First-principles data

A surface Al atom (bonded to 3 N, and to F of the adsorbate; 0.1 Å below the adsorbate-free surface's top heavy atom) beside intact adsorbed hexafluorobutadiene on clean AlN(10-10) slab (adsorbed at an areal density of 1.08/nm²) was studied in r2SCAN+rVV10 (remark: at best metastable, as a reacted form is lower), where its minimum Al–N bond length equals 1.78 Å, its length of the longest aluminum–nitrogen bond equals 1.86 Å and its distance from surface Al to the bonded F atom of the adsorbate equals 1.95 Å.